Simulation summary

[OFR2] Mo5Ti3 in Cmmm: calculated Eg = 0.00 eV